Simulation summary

compound, space group, case, functional, remark, result
one B atom on free-standing monolayer H-phase WSe2 with the closest cross-face pair of Se vacancies, -, -, HSE06-D3(BJ) on r2SCAN+rVV10 geometries, "r2SCAN+rVV10 missed the one such barrier measured; bonds of the sheet break open; partly strain, at r2SCAN+rVV10's lattice constant", transition-state energy for permeation relative to the free atom -5.53 eV; penetration TS energy referenced to an adatom on the defect-free sheet -3.45 eV
reaction Rh(C2H4)2(acac)* → Rh(CH3C(O)CHC(CH2)O)(C2H4)2* + H* on Rh(111) precovered with 1.3 acac per nm², -, "1.57 nm² cell, acac: acetylacetonate", RPBE//rev-vdW-DF2, "the reactant is unbound in this method, so this means little", "ETS − EIS, with the adsorbed reactant as initial state 0.63 eV"
Al on Si's site near the interface of SiO2 on the polar faces of Al0.25Ga0.75N, -, "5.7 Å into the amorphous SiO2 from interface 2, the N face, (000-1), of Al0.25Ga0.75N against SiO2, at a site bonded to 4 O", HSE06, one site in one model, "total spin magnetic moment (q = 0) 1 μB; length of the shortest bond formed by the Al atom, with O, charge state 0 1.700 Å; IAO charge on the aluminum atom (q = 0) 1.43 e; Hirshfeld spin on the main spin-bearing atom, O, q = 0 0.62 μB"
amorphous indium gallium zinc oxide with an atomic ratio of In:Ga:Zn = 1:4:1, -, "O atom (bonded to 2 In and 1 Ga; to 1 In and 2 Ga without the defect; 1.65 Å from the defect) at an O vacancy holding one H (charge +1; as H on metal; the missing O was bonded to 1 In and 2 Ga; nearest metals Ga at 2.0 Å, In at 2.1 Å, Ga at 2.2 Å, Ga at 3.1 Å and In at 3.6 Å)", HSE06 on r2SCAN geometries, such values missed their lab check; a learned potential made the glass, C_Q (e²qQ/h) of ¹⁷O 5.60 MHz
SiH3(NMe2) adsorbed on amorphous Si3N4 with 4.3 F and 4.3 NH per nm², -, "coverage 0.86 per nm², intact", r2SCAN+rVV10, "not checked against measurements; one small patch, and a learned potential made the glass; the surface is metastable, as it has a lower form", adsorbate binding energy Eb (more negative = stronger binding) -0.67 eV
amorphous In-Ga oxide (In:Ga = 1:1), -, "O atom (bonded to 1 In and 2 Ga; to 2 In and 2 Ga without the defect; 2.55 Å from the defect) at an O vacancy holding one H (charge +1; as H on metal; the missing O was bonded to 3 In and 1 Ga; nearest metals In at 2.0 Å, In at 2.1 Å, Ga at 2.4 Å, In at 2.6 Å and In at 3.8 Å)", r²SCAN, such values missed their lab check; a learned potential made the glass, C_Q (e²qQ/h) of ¹⁷O -3.58 MHz; EFG asymmetry parameter η 0.68
zinc-blende GaAs, F-43m, "Os on Ga's site, in its lowest form at each charge", DD-r2SCAN, the spin is unsure, "Ω_rel for q = -1 with EF at the valence-band maximum -0.9 Å3; Ω_rel for q = -1 with EF at the conduction-band minimum -19.1 Å3; change in formation energy per unit tensile biaxial strain in the (001) plane for charge state -1 with the Fermi level at the valence band maximum 5 meV/%; rate of change of the formation energy with uniaxial-stress tensile strain along [110], q = -1, Fermi energy at the valence band edge, lowest value over orientations -18 meV/%; formation energy change per unit tensile strain under [110] uniaxial stress, highest value over orientations, q = -1, EF at the valence band maximum 22 meV/%"
"near-interface As dangling bond backed by Al, Ga and In (one each) in an Al2O3 on As-terminated In0.5Ga0.5As(001) stack", -, "1.1 Å into the In0.5Ga0.5As from interface 1, the upper As-terminated (001) face of In0.5Ga0.5As against Al2O3, total charge 0, reaction: As-H + H′2 → As-H′ + HH′", HISS, one path at one site in one model; an end point may not be fully relaxed; not checked against measurements, IS energy vs. isolated neutral passivated site + H2(g) 0.50 eV; final-state energy EFS measured from the neutral passivated site and gas-phase H2 at infinite separation 0.50 eV
"IrAl/Hf0.5Zr0.5O2/IrAl capacitor (polar Pca2_1 (001) film, (110) electrodes, short-circuited)", -, "8 cation planes thick, ordered alloy, CsCl-type IrAl strained to fit the film, abrupt single-domain model, polarization counted from cubic fluorite, polarized from bottom to top, with one O moved from the film's outermost layer into the electrode at the top interface, one per 79 Å², neutral cell", LDA on r2SCAN+rVV10 geometries, the same calculation in r2SCAN+rVV10 missed its lab check; an electrode reconstructed; the defect may be spread over several sites, energy to transfer that O atom into the electrode 3.08 eV
the gas-phase oxidative addition RuCl2(CO)2 + SiH2Cl2 → Ru(SiH2Cl)Cl3(CO)2, -, -, transition-state theory with Eckart tunneling on PW6B95-D3(BJ)//ωB97X-D3(BJ) (ωB97X-V for some structures), "the same calculation in ωB97M-V missed its lab check on rates; a lower saddle may exist; needs a change of spin, so may be far slower; may be far slower at low pressure; a path in another spin may be far faster", triplet-channel log₁₀[k∞(100 °C)/(cm³ molecule⁻¹ s⁻¹)] -34.8; triplet-channel log₁₀[k∞(200 °C)/(cm³ molecule⁻¹ s⁻¹)] -30.5; triplet-channel log₁₀[k∞(300 °C)/(cm³ molecule⁻¹ s⁻¹)] -27.6; triplet-channel log₁₀[k∞(400 °C)/(cm³ molecule⁻¹ s⁻¹)] -25.6
t-phase ZrO2 (P42/nmc) with 6.25% Nd (cation-site basis) and 1.56% compensating O vacancies (O-site basis), -, "clamped to the polar phase's (111) plane at 0% biaxial strain, in its own lowest orientation, one quasi-random Zr30Nd2O63 cell", LDA, "the same calculation in r2SCAN+rVV10 missed its lab check; the tetragonal cell is distorted, and is tetragonal only on average", energy relative to the polar orthorhombic Pca2_1 film -18.0 meV per formula unit
amorphous Ga-Zn oxide (Ga:Zn = 2:1), -, "O atom (bonded to 2 Ga and 1 Zn; 3.13 Å from the defect) at an O vacancy (charge 0; the missing O was bonded to 2 Ga and 1 Zn; nearest metals Ga at 1.7 Å, Zn at 1.7 Å, Ga at 2.4 Å, Ga at 3.2 Å and Ga at 3.5 Å)", LAK on r2SCAN geometries, such values missed their lab check; a learned potential made the glass, C_Q (e²qQ/h) of ¹⁷O 4.79 MHz